With mBJ, we obtain for ZnIn2SnN4 in Pm a calculated excess of the least direct gap over the band gap in mBJ of 0.00 eV.